Computed values

* Ti2RuCu [#123]: DFT (PBEsol) Θ_D (elastic) 410.8 K
* ScInN2 [#122]: DFT (PBEsol) Θ_D (elastic) 394.0 K